Calculated properties

Formula & Symmetry & System & Theory & Remark & Result \\
\hline
thortveitite-type cadmium diarsenate & - & - & a search for hops corrected in HSE06 (with a learned potential, which alone relaxed some or all structures) & here with no correction for the supercell's size & HSE06 migration barrier of interstitial Cu along the lowest-energy path 0.444 eV \\
Bi2 S3 Sb2 & R$\bar{3}$m & - & r2SCAN+D4 & - & mean atomic volume 28.0 Å³/atom \\
Ca1 Cu16 Se32 Si8 Sr7 & P1 & - & r2SCANh & - & calculated minimum direct band gap 1.91 eV; theoretical density 4.89 g cm⁻³; energy above the convex hull of competing phases 35 meV atom⁻¹ \\
Cu1 Ge2 Pr1 & Cmcm & - & DFT-r2SCAN & - & G 46 GPa; elastic modulus 119 GPa \\
Nb2WSe2S4 & Cm & - & r2SCAN+D4 & - & ΔH$_{f}$ -1.02 eV atom⁻¹ \\
Fe5AlSi4 & C2/m & elements: metals & DFT-r2SCAN & - & lowest antisite pair formation energy 0.03 eV \\
O6 Sb1 Y3 & R$\bar{3}$ & - & DFT-r2SCAN & - & ΔH$_{f}$ -3.11 eV atom⁻¹ \\
Ba3 Ge1 O4(010) slab & Pmn2$_{1}$ & - & DFT-r2SCAN & - & surface formation energy 0.45 J m⁻² \\
Pb8 Te1 & I4/mmm & - & DFT-r2SCAN & - & theoretical density 10.56 g cm⁻³; energy above the convex hull of competing phases 105 meV atom⁻¹; cohesive energy of the solid 2.76 eV atom⁻¹; DOS at the Fermi level 0.53 per eV per atom \\
In1 N2 Zr4 & Cmcm & interstitial boron & DFT-r2SCAN & - & B binding energy (one added atom) -1.78 eV; lattice volume expansion due to a single boron interstitial 9.0 Å^3; Δμ$_{tot}$ of the cell upon incorporation of a single B atom 0.00 μ_B \\
CdS$_{2}$O$_{6}$F$_{2}$ (cadmium fluorosulfate) & P$\bar{3}$ & - & DFT-HSE06 & - & calculated E$_{gap}$ 6.57 eV \\
La8 O24 Sc7 Sr1(20$\bar{3}$) slab & P$\bar{1}$ & - & DFT-r2SCAN & - & surface formation energy 1.02 J m⁻² \\